Simulation summary

Task: estimate the ωB97M-V//ωB97X-D3(BJ) result for gaseous Nb(OEt) (name: ethoxoniobium).
Answer: Nb 5s character of the orbital vacated on vertical ionization 44 %, Nb 4d character of the orbital vacated on vertical ionization 40 %, O 2p character of the orbital vacated on vertical ionization 4 %, fraction of the orbital vacated by vertical ionization not spanned by the occupied free-atom shells 9 % and rms radius of the hole orbital for vertical ionization 1.7 Å

Q: What does ωB97M-V//ωB97X-D3(BJ) give for gaseous NbH (name: niobium monohydride)?
A: The Nb 5s character of the orbital vacated on vertical ionization is 68 %, the Nb 4d character of the orbital vacated on vertical ionization is 27 %, the fraction of the orbital vacated by vertical ionization not spanned by the occupied free-atom shells is 4 % and the rms radius of the hole orbital for vertical ionization is 1.9 Å.